First-principles data

low-density a-InGaZnO$_{4}$ model with ρ = 4.75 g·cm⁻³, O atom (bonded to 3 In and 1 Ga; to 2 In and 1 Ga without the defect; 2.78 Å from the defect) at interstitial H (charge -1; as H on metal; nearest metals Ga at 1.6 Å, In at 2.6 Å, Zn at 2.7 Å, In at 3.4 Å and Ga at 3.6 Å)
functional: r2SCAN meta-GGA
remark: such values missed their lab check; a learned potential made the glass; usually not the lowest form at this charge
quadrupole coupling C_Q of ¹⁷O: -2.27 MHz
field-gradient asymmetry η: 0.42